DFT results

Within DFT-HSE06, orthorhombic HgCu2SiSe4 (Pmn21) is found to have a theoretical band-gap energy of 1.1 eV.
When BiLaBa2O6 (phase not stated) is measured, the optical gap is 1.77 eV (powder, diffuse reflectance). cubic BiLaBa2O6 (Fm-3m) was studied in DFT-HSE06, where its theoretical band-gap energy equals 3.8 eV.
Within DFT-r2SCAN, monoclinic YPSe (P21/m) is found to have a theoretical band-gap energy of 0.0 eV.
CrPd5Au6 (Immm) was studied in DFT-r2SCAN, where its theoretical band-gap energy equals 0.0 eV.
Within DFT-HSE06, triclinic SnInF4 (P-1) is found to have a theoretical band-gap energy of 2.8 eV.
trigonal TbSrKBr6 (P-31c) was studied in DFT-HSE06 (remark: 4f levels left out), where its theoretical band-gap energy equals 5.7 eV.
monoclinic Zn7Sb2O12 (C2/c) was studied in DFT-HSE06, where its theoretical band-gap energy equals 2.6 eV.
Within DFT-HSE06, tetragonal Cd2RbCs2F7 (I4/mmm) is found to have a theoretical band-gap energy of 5.7 eV.